Within RPBE+D4, intragranular diffusion of O in bulk Mo (remark: the same calculation in r2SCAN missed its lab check; the path in the bulk is nearly flat, and its top is unsure) is found to have an E_a (diffusion, incl. any defect formation) of 0.06 eV.
Within RPBE, S diffusion along the Σ13 (431)[-111] symmetric tilt grain boundary in fcc Cu (remark: the same calculation in r2SCAN missed its lab check; may depend on the cell's width) is found to have a Q along [-111] (formation + migration) of 1.10 eV, a change in diffusion activation energy from bulk to boundary (direction of lowest activation energy) of -0.18 eV and an activation energy of the triple product sδD_gb minus that of bulk diffusion (easiest direction) of -1.11 eV.